{"formula": "trigonal AlSi₃C₃N", "sg": "#156", "xc": "r²SCAN", "V/N [A^3/atom]": 10.4}